Computed values

Crystal & Case & Method & Remark & net Bader charge of the fluorine atom in the ground state [e] & Final-state partial charge on F from Bader analysis, including the charge of the core hole [e] & Gain in QTAIM electron population of the adsorbate due to the core hole (exaggerates the charge transfer) \\
\hline
fluorinated monoclinic HfO2(001), with 7.6 bridging F per nm² & F atom (in F5Mo; bonded to Mo, and to Hf of the surface) of reacted MoF6 (split into F5Mo (on Hf and O) and F (on Hf)), coverage 0.95 per nm² & r²SCAN on r²SCAN+rVV10 geometries & one of several forms of this termination; the surface is metastable, as it has a lower form; other products may be lower & -0.68 & 0.00 & 0.20 \\